compound & symmetry & system & theory & result \\
\hline
SrGeNb2O8 & C2/m & -1% biaxial strain in the (001) plane & HSE06 & lattice constant a 8.790 Å; lattice constant b 5.717 Å; lattice constant c 7.204 Å; density 4.349 g/cm³; mean distance to the nearest neighbour 1.887 Å; shortest distance from Ge to its first shell of neighbours 1.844 Å \\
Cd2AgSc & Fm-3m & - & rSCAN & theoretical band gap 0.00 eV \\